DFT results

compound	symmetry	case	theory	remark	result
BaSi₇P₁₀	P1	silicon-on-phosphorus antisite defect, Wyckoff position 1a (0.92, 0.64, 0.17)	r2SCAN with HSE06 band edges	further charges may be stable	PL FWHM (300 K, hole capture, initial charge -1) 0.29 eV
CsNaMoO₄·2H₂O	P2₁2₁2₁	(0 0 1) surface plane, O-terminated, with O and H beneath, from the bulk band edges	r2SCAN meta-GGA	-	electron affinity (EA) 2.24 eV
CaPu3Br8	R-3m	-	r2SCAN+rVV10	-	layer height h from lowest to highest nucleus 3.36 Å; strain ε of the layer when freed from the bulk -1.1 %; bulk layer spacing d 6.16 Å; distance of closest approach between atoms of different layers 3.83 Å
hexagonal lanthanum sesquioxide	P3̄m1	silicon at the lanthanum position paired with germanium at the lanthanum position	HSE06 hybrid DFT	some electrons of Ge_La–Si_La(-4) may be the host's own; Ge_La–Si_La(-4) may not be converged; the host may rearrange around Ge_La–Si_La(-4)	metastable (-3/-4) level relative to the valence band maximum 4.18 eV; metastable (-3/-4) level's depth below the conduction band minimum 1.12 eV